First-principles data

r2SCAN+rVV10 run on HgZn4Se5 in I-4, No. 82 finished: formation energy = -0.70 eV/atom
r2SCAN run on Li6Mn2O7 in P-1, No. 2 finished: formation energy = -2.17 eV/atom
r2SCAN+rVV10 run on LiTi4N4 in I4/m, No. 87 finished: formation energy = -1.73 eV/atom
r2SCAN run on ScAg4 in I4/m, No. 87 finished: formation energy = -0.19 eV/atom
HSE06 run on RbCuO in I4/mmm, No. 139 finished: formation energy = -0.98 eV/atom
r2SCAN+U run on LiTi4VO8 in C2/m, No. 12 finished: formation energy = -2.93 eV/atom
r2SCAN run on CrMn2AlB4 in Pmmm, No. 47, spin-paired calculation finished: formation energy = -0.31 eV/atom
r2SCAN+rVV10 run on Ag3Au2 in C2/m, No. 12 finished: formation energy = -0.07 eV/atom